Calculated properties

At the HSE06-D3//r2SCAN+rVV10 level, AlCl₃ adsorbate on a bare m-ZrO₂(001) slab (non-dissociative adsorption, θ = 0.93 nm⁻²) (remark: not checked against measurements; the surface is metastable, as it has a lower form; at best metastable, as a reacted form is lower in r2SCAN+rVV10) shows an adsorption energy (against half a free Al2Cl6 molecule) of -3.19 eV.